{"formula": "arsenic(II) sulfide", "sg": "Pbcn", "case": "Se substitutional on S, 8d (0.12, 0.07, 0.67), at the defect's most favourable chemical potentials", "xc": "r²SCAN+rVV10 with HSE06 band edges", "formation energy with Fermi level at valence band top (charge 0) [eV]": -0.01, "formation energy with Fermi level at valence band top (charge -2) [eV]": 2.85}
{"formula": "HgCdTe2", "sg": "Pmn21", "case": "In on Cd's site, in the growth that favours it most", "xc": "r²SCAN+rVV10 with HSE06 band edges", "formation energy with Fermi level at valence band top (charge +1) [eV]": -0.43, "formation energy with Fermi level at valence band top (charge 0) [eV]": 0.28}
{"formula": "zinc-blende GaAs", "sg": "F-43m", "case": "interstitial O, in the growth that favours it most", "xc": "r²SCAN with HSE06 band edges", "remark": "further charges may be stable", "formation energy with Fermi level at valence band top (charge 0) [eV]": 2.06, "formation energy with Fermi level at valence band top (charge -2) [eV]": 4.26}
{"formula": "AgInGeTe4", "sg": "I-4", "case": "Ge-site vacancy, at the allowed chemical potentials that minimize its formation energy", "xc": "r²SCAN+rVV10 with HSE06 band edges", "remark": "further charges may be stable", "formation energy with Fermi level at valence band top (charge -4) [eV]": 6.68}
{"formula": "Bi2O3", "sg": "P21/c", "case": "interstitial O, in the growth that favours it most", "xc": "r²SCAN with HSE06 band edges", "remark": "further charges may be stable", "formation energy with Fermi level at valence band top (charge 0) [eV]": 1.53, "formation energy with Fermi level at valence band top (charge -2) [eV]": 3.70}
{"formula": "perovskite YGaO3", "sg": "Pnma", "case": "Cl substitutional on O, 8d (0.2, 0.55, 0.7), at the defect's most favourable chemical potentials", "xc": "r²SCAN with HSE06 band edges", "remark": "further charges may be stable", "formation energy with Fermi level at valence band top (charge +1) [eV]": -0.55, "formation energy with Fermi level at valence band top (charge -1) [eV]": 11.21}
{"formula": "lutetium aluminium garnet", "sg": "Ia-3d", "case": "Cl substitutional on O, at the allowed chemical potentials that minimize its formation energy", "xc": "r²SCAN with HSE06 band edges", "formation energy with Fermi level at valence band top (charge +1) [eV]": -1.51, "formation energy with Fermi level at valence band top (charge -1) [eV]": 10.59}
{"formula": "Ag2ZnGeSe4", "sg": "I-4", "case": "Sb substitutional on Ge, at the allowed chemical potentials that minimize its formation energy", "xc": "r²SCAN with HSE06 band edges", "formation energy with Fermi level at valence band top (charge +1) [eV]": 0.09, "formation energy with Fermi level at valence band top (charge 0) [eV]": 0.90, "formation energy with Fermi level at valence band top (charge -1) [eV]": 2.15}
{"formula": "sodium metaphosphate", "sg": "P-1", "case": "Cl substitutional on O, Wyckoff position 2i (0.13, 0.73, 0.51), at the chemical potential limit that most favours the defect", "xc": "r²SCAN with HSE06 band edges", "formation energy with Fermi level at valence band top (charge +1) [eV]": -1.90, "formation energy with Fermi level at valence band top (charge 0) [eV]": 2.62, "formation energy with Fermi level at valence band top (charge -1) [eV]": 6.90}
{"formula": "BaZnPF", "sg": "P4/nmm", "case": "Zn on Ba's site, in the growth that favours it most", "xc": "r²SCAN with HSE06 band edges", "formation energy with Fermi level at valence band top (charge 0) [eV]": 2.44, "formation energy with Fermi level at valence band top (charge -1) [eV]": 3.82, "formation energy with Fermi level at valence band top (charge -2) [eV]": 5.05}
{"formula": "Sr4SbAsO", "sg": "I4mm", "case": "N substitutional on O, at the allowed chemical potentials that minimize its formation energy", "xc": "r²SCAN+rVV10 with HSE06 band edges", "remark": "further charges may be stable", "formation energy with Fermi level at valence band top (charge 0) [eV]": 0.86, "formation energy with Fermi level at valence band top (charge -1) [eV]": 1.16}
{"formula": "SrCaO2", "sg": "I4_1/amd", "case": "Co substitutional on Ca, at the allowed chemical potentials that minimize its formation energy", "xc": "r²SCAN with HSE06 band edges", "formation energy with Fermi level at valence band top (charge -3) [eV]": 15.07}
{"formula": "α-dimagnesium silicate", "case": "Al substitutional on Mg, growth environment most conducive to this defect, lattice site 4c (0.22, 0.25, 0.49)", "xc": "r²SCAN with HSE06 band edges", "formation energy with Fermi level at valence band top (charge +1) [eV]": -3.60, "formation energy with Fermi level at valence band top (charge 0) [eV]": 2.97, "formation energy with Fermi level at valence band top (charge -1) [eV]": 9.81}
{"formula": "Cu2CdSiSeS3", "sg": "Cm", "case": "Cr substitutional on Cu, at the allowed chemical potentials that minimize its formation energy", "xc": "r²SCAN with HSE06 band edges", "remark": "further charges may be stable", "formation energy with Fermi level at valence band top (charge +1) [eV]": 0.41, "formation energy with Fermi level at valence band top (charge 0) [eV]": 1.44, "formation energy with Fermi level at valence band top (charge -1) [eV]": 4.04}
{"formula": "Sr3Mg2Cu2As4", "sg": "P-3m1", "case": "Mg on Sr's site, site 2c at 0 0 0.27, in the growth that favours it most", "xc": "r²SCAN with HSE06 band edges", "formation energy with Fermi level at valence band top (charge 0) [eV]": 1.08}
{"formula": "SbAsSe3", "sg": "Pnma", "case": "Se interstitial, at the allowed chemical potentials that minimize its formation energy", "xc": "r²SCAN+rVV10 with HSE06 band edges", "formation energy with Fermi level at valence band top (charge +2) [eV]": 0.49, "formation energy with Fermi level at valence band top (charge +1) [eV]": 1.22, "formation energy with Fermi level at valence band top (charge 0) [eV]": 1.66, "formation energy with Fermi level at valence band top (charge -1) [eV]": 2.78, "formation energy with Fermi level at valence band top (charge -2) [eV]": 3.42}
{"formula": "Mg2Cd2TeSe3", "sg": "C2", "case": "Ho substitutional on Cd, at the allowed chemical potentials that minimize its formation energy", "xc": "r²SCAN+rVV10 with HSE06 band edges", "formation energy with Fermi level at valence band top (charge +1) [eV]": -0.39, "formation energy with Fermi level at valence band top (charge 0) [eV]": 1.96, "formation energy with Fermi level at valence band top (charge -1) [eV]": 4.82}
{"formula": "Cu2SiSe3", "sg": "Cc", "case": "Se-site vacancy, at (0.38, 0.42, 0.12) on Wyckoff site 4a, growth optimized to form this defect", "xc": "r²SCAN with HSE06 band edges", "remark": "further charges may be stable", "formation energy with Fermi level at valence band top (charge 0) [eV]": 1.56}
{"formula": "ScInS2", "sg": "R-3m", "case": "interstitial Sc, in the growth that favours it most", "xc": "r²SCAN with HSE06 band edges", "remark": "further charges may be stable", "formation energy with Fermi level at valence band top (charge +3) [eV]": 1.34, "formation energy with Fermi level at valence band top (charge +2) [eV]": 1.64, "formation energy with Fermi level at valence band top (charge +1) [eV]": 1.92}
{"formula": "Ba2HfSe2S2", "sg": "I4/mmm", "case": "F on S's site, in the growth that favours it most", "xc": "r²SCAN+rVV10 with HSE06 band edges", "formation energy with Fermi level at valence band top (charge +1) [eV]": -1.20, "formation energy with Fermi level at valence band top (charge 0) [eV]": 0.20}
{"formula": "Te2O5", "sg": "P21", "case": "O vacancy, site 2a at 0.17 0.58 0.79, in equilibrium with the phases into which the crystal would decompose", "xc": "r²SCAN with HSE06 band edges", "remark": "further charges may be stable", "formation energy with Fermi level at valence band top (charge +2) [eV]": -0.89, "formation energy with Fermi level at valence band top (charge +1) [eV]": 0.57, "formation energy with Fermi level at valence band top (charge 0) [eV]": 1.75, "formation energy with Fermi level at valence band top (charge -1) [eV]": 4.16, "formation energy with Fermi level at valence band top (charge -2) [eV]": 7.31}
{"formula": "In4AsP3", "sg": "P-43m", "case": "N substitutional on P, at the allowed chemical potentials that minimize its formation energy", "xc": "r²SCAN+rVV10 with HSE06 band edges", "formation energy with Fermi level at valence band top (charge 0) [eV]": 1.53, "formation energy with Fermi level at valence band top (charge -1) [eV]": 3.48}
{"formula": "Cd4TeSeS2", "sg": "I-42m", "case": "Li substitutional on Cd, at the allowed chemical potentials that minimize its formation energy", "xc": "r²SCAN+rVV10 with HSE06 band edges", "formation energy with Fermi level at valence band top (charge +1) [eV]": 1.67, "formation energy with Fermi level at valence band top (charge 0) [eV]": 1.28, "formation energy with Fermi level at valence band top (charge -1) [eV]": 1.37}
{"formula": "BaSrZn2O2Se2", "sg": "P3m1", "case": "Li on Zn's site, site 1c at 2/3 1/3 0.77, in the growth that favours it most", "xc": "r²SCAN with HSE06 band edges", "remark": "further charges may be stable", "formation energy with Fermi level at valence band top (charge 0) [eV]": 1.14, "formation energy with Fermi level at valence band top (charge -1) [eV]": 1.81}